Simulation summary

optB86b-vdW predicts that perovskite-type Mn4C (Pm-3m) (-2% biaxial strain in the (111) plane) (remark: doubtful) has a calculated band gap of 0.00 eV. DFT (PBE) predicts that Co7Mo3W3 (No. 160) (+3% [0001] uniaxial strain) has a magnetic moment of 0.13 μB/atom. PW91 predicts that NbWS3Se (P3m1) has a density of states within about 0.2 eV of the Fermi level of 0.463 states/eV per atom. r2SCAN meta-GGA predicts that PbHfBa2O6 (No. 123) has a volume of 15.1 Å³/atom.